Calculated properties

[DFT-r2SCAN] low-density a-InGaZnO4 (ρ = 5.53 g/cm³), Zn atom (bonded to 4 O; to 5 O without the defect; 2.64 Å from the defect) at an O vacancy (charge 0; the missing O was bonded to 1 In, 1 Ga and 2 Zn; nearest metals Ga at 1.6 Å, Zn at 1.8 Å, In at 2.2 Å, Zn at 2.6 Å and Ga at 3.5 Å) (remark: such values missed their lab check; a learned potential made the glass): zinc-67 quadrupolar coupling C_Q = -13.8 MHz, asymmetry parameter η of the electric field gradient tensor = 0.50